When Ce2HfO6 [P-3m1] (-1% uniaxial strain along [0001]) is calculated with DFT (r2SCAN), the calculated minimum direct band gap is 1.909 eV.